Simulation summary

r2SCAN on HSE06 geometries run on zinc-blende SiC, cobalt at the silicon position (CoSi), 3C polytype, charge 0, spin 1/2, about Cs symmetry, nucleus: Si with 4 C at 1.86 to 1.89 Å, 3.13 Å from the atom with the most spin finished: ∫(ρ↑ − ρ↓) dV over the atom's Voronoi cell = 0.015 electrons
PBEsol on HSE06 geometries run on HfZrO4 (Pc), La on Hf's site next to Ta on Hf's site, polar orthorhombic phase, Hf and Zr in alternate (001) planes, charge -1, spin 1/2, about C1 symmetry, nucleus: Ta with 7 O at 1.97 to 2.32 Å, part of the defect and with the most spin finished: ∫(ρ↑ − ρ↓) dV over the atom's Voronoi cell = 0.527 electrons
DD-PBE0 on HSE06 geometries run on m-HfO₂, fluorine at the oxygen position neighboring silicon at the hafnium position (FO–SiHf), charge 0, spin 1/2, on the O site with 3 Hf at a mean 2.08 Å, about C1 symmetry, nucleus: Si with 3 O at 1.68 to 1.72 Å, part of the defect and with the most spin finished: ∫(ρ↑ − ρ↓) dV over the atom's Voronoi cell = 0.594 electrons
HSE06 run on rutile SnO₂ (P4₂/mnm, tetragonal), scandium at the tin position (ScSn), charge 0, spin 1/2, about Cs symmetry, nucleus: Sc with 6 O at 2.02 to 2.26 Å, part of the defect, 2.26 Å from the atom with the most spin finished: ∫(ρ↑ − ρ↓) dV over the atom's Voronoi cell = -0.009 electrons, N_s↑ − N_s↓ in the atom's PAW sphere = -0.001 electrons, local p-channel spin population (PAW-sphere projection) = -0.002 electrons, atomic d spin population ρ_d (PAW sphere) = -0.008 electrons
PBEsol on HSE06 geometries run on diamond cubic Si (Fd3̄m, cubic), substitutional indium neighboring substitutional selenium (InSi–SeSi), charge 0, spin 1/2, about C3v symmetry, nucleus: Si with 3 Si at 2.34 Å and 1 Se at 2.48 Å, with the most spin, mean of 3 alike (remark: probably depends on the cell's size) finished: ∫(ρ↑ − ρ↓) dV over the atom's Voronoi cell = 0.095 electrons
HSE06 run on monoclinic ZrO₂, niobium at the zirconium position neighboring a native oxygen interstitial (Nb_{Zr}–Oᵢ), charge 0, spin 1/2, about C1 symmetry, nucleus: Zr with 7 O at 2.06 to 2.30 Å, 3.13 Å from the atom with the most spin (remark: this charge is never the stable one) finished: ∫(ρ↑ − ρ↓) dV over the atom's Voronoi cell = -0.009 electrons, N_s↑ − N_s↓ in the atom's PAW sphere = -0.002 electrons, atomic d spin population ρ_d (PAW sphere) = -0.006 electrons
DD-PBE0 on HSE06 geometries run on cubic Y₂O₃, fluorine at the oxygen position neighboring an oxygen vacancy defect (FO–VO), charge 0, spin 1/2, about C1 symmetry, nucleus: Y with 5 O at 2.27 to 2.32 Å, 4.05 Å from the atom with the most spin finished: ∫(ρ↑ − ρ↓) dV over the atom's Voronoi cell = 0.099 electrons
HSE06 run on A-La₂O₃, zinc at the lanthanum position (ZnLa), charge -2, spin 1/2, about Cs symmetry, nucleus: La with 7 O at 2.38 to 2.74 Å, 5.51 Å from the atom with the most spin, mean of 2 alike (remark: this charge is never the stable one) finished: ∫(ρ↑ − ρ↓) dV over the atom's Voronoi cell = 0.004 electrons, atomic d spin population ρ_d (PAW sphere) = 0.002 electrons, f-projected spin magnetization within the atom's PAW sphere = 0.001 electrons